Computed values

formula, symmetry, system, method, result, observed
Zn2SeTe, P-4m2, "Cd substituting for Zn, 1 in 16", HSE06@PBE, computed widest gap near the Fermi level 1.791 eV; computed gap between filled and empty levels 1.791 eV, "undoped ZnSe0.5Te0.5 (alloy, F-43m): band gap 2.12 eV"
Ga3AlAs4, Amm2, "Ge substituting for As (next to 4 Ga), 12.5% Ge", PBE+D3(BJ), computed widest gap near the Fermi level 0.538 eV; computed gap between filled and empty levels 0.000 eV, "Ga0.75Al0.25As (alloy, F-43m): band gap 1.81 eV (film, 300 K, direct, reflectivity)"
fluorite CdF2, Fm-3m, "neutral F vacancy, 24-atom cell", DFT-PBE, computed widest gap near the Fermi level 2.547 eV; computed gap between filled and empty levels 0.000 eV, "undoped CdF2 (cubic fluorite, Fm-3m): band gap 8.0 eV"
W2SSe3, C2/m, "Cl atom occupying a Se lattice site (site 2 of 3), with 16.7% chlorine", r²SCAN+rVV10, computed widest gap near the Fermi level 0.332 eV; computed gap between filled and empty levels 0.000 eV, -
ThHf2O6, P-31m, "neutral Hf interstitial, 27-site supercell", r²SCAN+D3(BJ)-ATM, computed widest gap near the Fermi level 3.667 eV; computed gap between filled and empty levels 0.449 eV, -
Al2PAs, Cm, -, DFT-PBEsol, computed widest gap near the Fermi level 1.298 eV; computed gap between filled and empty levels 1.298 eV, -
ZnGeCSe, I2_12_12_1, "Ga atom occupying a Ge lattice site, doped with 25% gallium, biaxially strained by +3% in the ordered crystal's own (100) plane", DFT-PBE, computed widest gap near the Fermi level 0.254 eV; computed gap between filled and empty levels 0.000 eV, -
Mg3H4O5, P-3m1, -, HSE06@PBE, computed widest gap near the Fermi level 6.019 eV; computed gap between filled and empty levels 6.019 eV, -
Ge3Si3N8, R3, -, DFT-r2SCAN, computed widest gap near the Fermi level 3.590 eV; computed gap between filled and empty levels 3.590 eV, -
Zr3Ge3N8, R-3m, "O atom occupying a N lattice site (next to 3 Ge and 1 Zr), substituted fraction x = 1/16", DFT-PBEsol, computed widest gap near the Fermi level 1.127 eV; computed gap between filled and empty levels 0.000 eV, -
InGaAlN3, P3m1, -, HSEsol, computed widest gap near the Fermi level 1.950 eV; computed gap between filled and empty levels 1.950 eV, -
Hf3ZrO8, Amm2, "neutral Hf vacancy (site 1 of 2), 24-site supercell", PBE0@PBE, computed widest gap near the Fermi level 2.986 eV; computed gap between filled and empty levels 2.572 eV; net spin moment of the cell 4 μB; largest spin moment on one atom 0.439 μB, -